Simulation summary

tetragonal MgZr₄N₅ (I4/m, no. 87), face: (1 2 1), rich: N; DFT (r2SCAN); (121) surface energy γ for the lowest-energy termination at the nitrogen-rich limit: 2.33 J m-2; Φ of the (121) surface (lowest-energy termination, N-rich limit): 3.18 eV